Computed values

1. rutile SnO2 (P42/mnm), Mn on Sn's site, charge 0, spin 3/2, about D2h symmetry, nucleus: Sn with 6 O at 2.05 to 2.09 Å, 3.67 Å from the atom with the most spin, mean of 4 alike: HSE (remark: the isotropic part lacks core polarization) smallest-magnitude ¹¹⁹Sn A-tensor principal component -14.5 MHz, intermediate-magnitude principal value of the ¹¹⁹Sn hyperfine tensor -14.5 MHz, principal ¹¹⁹Sn hyperfine coupling constant of largest magnitude -17.1 MHz